Task: estimate the r2SCAN ΔSCF on r2SCAN+rVV10 geometries result for a surface Zr atom (bonded to 6 O, and to C of the adsorbate; 1.6 Å below the adsorbate-free surface's top heavy atom) beside intact adsorbed pyrrole on hydroxylated monoclinic ZrO2(-111) surface (4.5 bridging OH/nm²) (coverage 0.75 per nm²) (remark: its lab check passed, but had no case like this; less sure for a transition metal in a compound).
Answer: core-level Zr 3d5/2 binding-energy shift (relative to the substrate's own line) -0.23 eV, initial-state part of the Zr 3d5/2 shift (relative to the substrate's own line) -0.27 eV and final-state (screening) part of the Zr 3d5/2 shift (relative to the substrate's own line) 0.04 eV